At the PBEsol level, Hf2S (P-3m1) shows a mean density of states in a window of roughly ±0.2 eV centred on EF of 0.281 states/eV per atom and a ⟨vF⟩ of 4.942 10⁵ m/s.
According to SOGGA, the AgCu₂Sn₄(101̄1) surface (R3̄m, No. 166) (7.4 Å film) has a mean density of states in a window of roughly ±0.2 eV centred on EF of 0.408 states/eV per atom.
According to PBEsol, the CaIrNiP₂(100) surface (I4̄m2, No. 119) (5.9 Å film) has a mean density of states in a window of roughly ±0.2 eV centred on EF of 0.545 states/eV per atom.
According to HSE03, the Y₆Sb₅Se(010) surface (C2/m, No. 12) (19.2 Å film) has a mean density of states in a window of roughly ±0.2 eV centred on EF of 0.248 states/eV per atom.